CoNiAl2 [P4/mmm]
functional: DFT (r2SCAN)
E_f: -0.61 eV atom⁻¹

BiXeBr3 [I4132]
functional: DFT (r2SCAN)
net magnetic moment μ: 0.00 μB/atom

CaAgCuO4 [C2/c, monoclinic]
functional: DFT (r2SCAN)
E_f: -1.30 eV atom⁻¹

ordered CsSr0.5Ca0.5Bi [P21/m, monoclinic]
functional: r2SCAN+rVV10
E_f: -0.89 eV atom⁻¹